{"compound": "Cu3Be intermetallic", "space_group": "P4/mmm", "system": "(001) slab", "method": "the study of adsorption in HSE06+D4 (starting from r2SCAN's structures)", "remark": "on one of two sides that nearly tie", "adsorption energy of H by HSE06+D4 [eV]": -0.29}
{"compound": "lithium copper aluminum telluride LiCuAl2Te4", "space_group": "I-4", "system": "(100) slab", "method": "the study of adsorption in HSE06+D4 (starting from r2SCAN's structures)", "adsorption energy of H by HSE06+D4 [eV]": 0.30}
{"compound": "T2-Mo5SiB2(001) surface", "method": "the study of adsorption in HSE06+D4 (starting from r2SCAN's structures)", "adsorption energy of H by HSE06+D4 [eV]": -0.89, "adsorption energy of N by HSE06+D4 [eV]": -2.21, "adsorption energy of H less that of N by HSE06+D4 [eV]": 1.32}
{"compound": "NiCu2Zn", "space_group": "P4/mmm", "system": "(111) surface", "method": "the study of adsorption in HSE06+D4 (starting from r2SCAN's structures)", "adsorption energy of H by HSE06+D4 [eV]": -0.79}
{"compound": "aluminum antimonide AlSb", "system": "(110) slab", "method": "the study of adsorption in HSE06+D4 (starting from r2SCAN's structures)", "adsorption energy of H by HSE06+D4 [eV]": 0.48}
{"compound": "Sr2ReN3", "space_group": "C2/c", "system": "(10-1) surface", "method": "the study of adsorption in HSE06+D4 (starting from r2SCAN's structures)", "adsorption energy of H by HSE06+D4 [eV]": -0.62, "adsorption energy of Cl by HSE06+D4 [eV]": -3.10, "adsorption energy of H less that of Cl by HSE06+D4 [eV]": 2.48}
{"compound": "copper iron vanadium oxide CuFe2V3O12", "space_group": "P-1", "system": "(01-1) slab, slab: large", "method": "the study of adsorption in HSE06+D4 (starting from r2SCAN's structures)", "adsorption energy of H by HSE06+D4 [eV]": -2.72}
{"compound": "barium indium tungsten oxide Ba3In2WO9", "space_group": "P-3m1", "system": "(10-10) slab", "method": "the study of adsorption in HSE06+D4 (starting from r2SCAN's structures)", "adsorption energy of H by HSE06+D4 [eV]": -1.068}